Computed values

Within LDA, BiSb₃Se₂Te₄ (R3m) (-3% biaxial strain in the (0001) plane) is found to have an energy relative to the unstrained cell of 14.73 meV/atom and a mean in-plane stress, positive in tension of -2.697 GPa.
Within mBJ, PbAl₂HfO₆ (lead aluminum hafnium oxide) (Imm2) is found to have a theoretical band gap of 4.20 eV.